DFT results

With r2SCAN+rVV10, we obtain for the removal of one surface atom as ZrBr4(g) on Br-adsorbed ZrN(100) (θ = 4.8 Br/nm², initially adsorbate-free surface) (0.84 nm^2 surface supercell) (remark: not checked against measurements; an upper bound) a removal energy (at the easiest site found, with any ligands taken from the surface) of 6.77 eV.